First-principles data

When ilmenite MgSnO₃ (temperature: 300, mass of: Mg, mass: 65.4) is calculated with Boltzmann equation in the hybrid HSE06, with Mg's mass set to 65.4, the average lattice thermal conductivity at room temperature from the Boltzmann transport equation (HSE06, mass of one element changed) is 11.30 W/(m·K), the κ_L along the highest-κ_L direction with one element's mass modified (BTE, HSE06, 300 K) is 11.67 W/(m·K), the smallest principal value of the HSE06 BTE lattice thermal conductivity tensor at room temperature with the mass of one element artificially altered is 10.57 W/(m·K), the phonon thermal conductivity anisotropy (highest/lowest direction) at room temperature from the Boltzmann equation in HSE06, with mass substitution on one element is 1.10, the average κ_L without isotope scattering at room temperature (HSE06 BTE, one element's mass modified) is 11.53 W/(m·K) and the mean frequency-normalised phonon broadening at room temperature from HSE06 Boltzmann transport with one element's atomic mass artificially changed is 1.64 %.